HfO2 (Pca21), Lu on Hf's site, charge +1, spin 1, about C1 symmetry by DD-PBE0 on HSE06 geometries (remark: a lower, rearranged state exists; the electron may be partly the host's own) => sum of Hf atomic spin populations -0.07 electrons, sum of Lu atomic spin populations 0.01 electrons, sum of O atomic spin populations 2.07 electrons
ordered Hf0.5Zr0.5O2 (Pc, #7), N–Si defect pair (N_O–Si_Hf), polar orthorhombic phase, Hf and Zr in alternate (001) planes, charge +2, spin 1/2, on the O site with 2 Hf and 2 Zr at a mean 2.19 Å, about C1 symmetry by PBEsol on HSE06 geometries => sum of Hf atomic spin populations 0.01 electrons, sum of N atomic spin populations 0.62 electrons, sum of O atomic spin populations 0.37 electrons, sum of Si atomic spin populations 0.00 electrons, sum of Zr atomic spin populations 0.00 electrons